First-principles data

According to r2SCAN+rVV10, melilite-type Sr2MnGe2OS6 (remark: not the ground state) has a maximum site-projected spin moment of 4.335 μB. According to r2SCAN+D3(BJ), lead substituting for gallium (Pb_Ga) (site 1 of 8) in ordered GaTe0.125Se0.625S0.25 (space group Pm) (1 out of 32) has a lattice parameter along the a axis of 6.526 Å, a b lattice parameter of 3.772 Å, a cell parameter along the c axis of 16.24 Å, an average distance from the impurity site to the 4 nearest atoms of 2.761 Å and a volumetric strain based on volume per atom of 1.309 %. According to r2SCAN, the (101) surface of Mo2Ni (space group I4/mcm) (film 5.5 angstroms in thickness) has a DOS within ~0.2 eV of EF of 1.004 states/eV per atom. According to LDA, copper substituting for nickel (Cu_Ni) in NiGa5 (space group I4/mcm) (1 out of 4) (remark: doubtful) has a DOS within ~0.4 eV of EF of 0.240 states/eV per atom. According to MACE-MPA-0 (machine-learned potential), SrMgAg5 (space group I-4m2) has a lowest Γ-point phonon frequency excluding acoustic modes (imaginary reported as negative) of 57.19 cm⁻¹. At the optB86b-vdW level, selenium substituting for oxygen (Se_O) (site 2 of 5) in K2N2O5 (space group P1) (1 out of 20) (remark: doubtful: it includes the strain energy of another functional's geometry) shows an energy of substitution of 2.5 eV. According to MACE-MPA-0 (machine-learned potential), gold substituting for iron (Au_Fe) (site 2 of 2) in MnFe6Ga (space group P-6m2) (1 out of 18) has an energy of substitution of 0.6 eV. According to optB88-vdW, Pt5Cu3 (space group R-3m) has an E_f of -0.1 eV atom⁻¹.